ωB97M-V/SMD//B3LYP-D4 with no outer waters predicts that [TiCl(OH)3(H2O)2]- (solvent: water) (spin-1/2, in a distorted octahedral environment) has a Ti–Cl Wiberg BO of 0.51, a minimum titanium–hydroxide Wiberg bond index of 0.57, a highest WBI among the Ti–OH bonds of 0.77, a smallest Wiberg bond order among the Ti–OH2 bonds of 0.12 and a WBI_max(Ti–OH₂) of 0.23.